Computed values

DFT-r2SCAN run on Al6C3N2 [R-3m], Si substituting for Al (next to 1 C and 3 N), 1 in 24 finished: calculated gap between filled and empty levels = 0.000 eV
DFT-HSE06 run on La3Au8Al3 [P-1], neutral Au_{Al} center (8-fold site), 28-atom cell finished: density of states within about 0.4 eV of the Fermi level = 0.419 states/eV per atom
DFT-PBEsol run on Ru3Rh2CoAl6 [Immm] finished: bulk modulus = 213 GPa
rev-vdW-DF2 run on TiSe, (11-20) film, about 8 Å thick, with Te for the outermost Se finished: work function = 4.2 eV
SevenNet-0 (machine-learned potential) run on LaNiRuGe2 [F222] finished: elastic constant C44 = 31.70 GPa, Poisson's ratio (Hill average) = 0.366, longitudinal speed of sound in a polycrystal = 4.322 km/s, transverse speed of sound in a polycrystal = 1.988 km/s, elastic Debye temperature = 252.2 K
DFT-r2SCAN run on WIr [P4/mmm], (110) slab, 5.8 Å film finished: work function = 4.8 eV
PET-OMat-S (machine-learned potential) run on Pt3AuPd2Cu6 [I4mm] finished: shear modulus (Hill average) = 47.18 GPa, Young's modulus (Hill average) = 129.4 GPa, highest zone-centre vibration of the computed cell = 221.8 cm⁻¹, energy of mixing from Pt2PdCu3 and Au2PdCu3 in the P4/mmm structure = -5.430 meV/atom, Poisson's ratio (Hill average) = 0.371, longitudinal speed of sound in a polycrystal = 4.104 km/s
DFT-PBEsol run on PtNiGe [P4/nmm] finished: lattice constant a = 3.619 Å, lattice constant c = 6.145 Å
DFT-PBEsol run on GaSi3Sn4Bi4 [Cm] (remark: doubtful) finished: energy of mixing from GaSnBi and SiSnBi in the I4mm structure = 2.859 meV/atom
DFT-PBEsol run on TiPd4Au3 [C2/m], Ni substituting for Au (next to 4 Au and 8 Pd), 1 in 12 finished: density of states within about 0.4 eV of the Fermi level = 0.607 states/eV per atom
DFT-HSE06 run on ordered SrHf0.5Ti0.5O3 [C2/m], Ta_{Ti} center, 1 in 4 finished: calculated gap between filled and empty levels = 0.000 eV
HISS+SOC run on NiAuSnSb [P3m1], (11-20) slab, 4.1 Å film finished: calculated band gap = 0.0 eV
DFT-PBEsol run on Sc2BiSbTe6, P_{Te} center (site 1 of 6) in a sheet, 1 in 12 (remark: doubtful) finished: net spin moment of the cell = 0.994 μB
r2SCAN+rVV10 run on Fe5CoNi4 [P4/mmm], (110) slab, 3.5 Å film finished: density of states within about 0.2 eV of the Fermi level = 0.876 states/eV per atom, spin polarisation near the Fermi level = -72.45 %, largest spin moment on one atom = 3.229 μB
DFT-r2SCAN run on Ti3In2, thin film exposing the (10-11) face, about 8 Å thick ({411} on the underlying cubic axes), with Tl for the outermost In finished: density of states within about 0.2 eV of the Fermi level = 0.654 states/eV per atom, spin polarisation near the Fermi level = 8.43 %, largest spin moment on one atom = 0.904 μB
HSEsol run on AlSiP3 [Pnma], (100) slab, 11.7 Å film (remark: doubtful: it includes the strain energy of another functional's geometry) finished: surface energy = 1.0 J/m2